DFT results

(110)-oriented TiNbPdZn surface in P4mm, 5.9 Å thick layer by r2SCAN -> γ_surf 1.9 J m-2
(001)-oriented Mg3ZnAl surface in C2/m, 8.3 Å thick layer by LDA (remark: doubtful: it includes the strain energy of another functional's geometry) -> γ_surf 0.9 J m-2